Simulation summary

CrSi<sub>11</sub>O<sub>25</sub> in C2, no. 5 was studied in r²SCAN, where its formation energy per atom equals -2.86 eV atom⁻¹.
Within r²SCAN, the (100) face of half-Heusler YAuSn is found to have an IP of 3.73 eV.
Within HSE, Cs<sub>2</sub>Ge<sub>2</sub>SiO<sub>7</sub> in Cc, no. 9 is found to have a calculated band gap of 4.81 eV.
NaLa<sub>12</sub>Sn<sub>2</sub>VO<sub>24</sub> in R3, no. 146 was studied in HSE, where its calculated band gap equals 1.55 eV.
La<sub>2</sub>NSe in P4/nmm, no. 129 was studied in r²SCAN, where its formation energy per atom equals -1.80 eV atom⁻¹.
The (01-18) face of SrZr<sub>3</sub>C<sub>2</sub>N<sub>2</sub> in R-3m, no. 166 was studied in r²SCAN (remark: on (01−18), with the saddle 0.53 eV below the gas), where its dissociative adsorption barrier of gas-phase NH<sub>3</sub> (r2SCAN) equals 0.00 eV.
Within r²SCAN, the (0001) face of Ta<sub>2</sub>CSe in R-3m, no. 166 is found to have a workfunction of 5.19 eV.
Within r²SCAN, the (100) face of BeCoAlO<sub>4</sub> in P4<sub>1</sub>22, no. 91 (spin polarisation off) (remark: may be polar) is found to have an E<sub>surf</sub> of 2.60 J/m^2.